DFT results

## bare β-Si3N4(0001), surface Si atom (bonded to 3 N, and to Cl of the adsorbate; 0.3 Å below the adsorbate-free surface's top heavy atom) beside reacted SiCl4 (split into Cl3Si (on N and Si) and Cl (on Si)), coverage 0.67 per nm²
r2SCAN+rVV10 results
remark: the surface is metastable, as it has a lower form; other products may be lower
shortest Si–N bond: 1.61 Å
maximum Si–N bond length: 1.77 Å
Si–Cl bond length to the adsorbate: 2.31 Å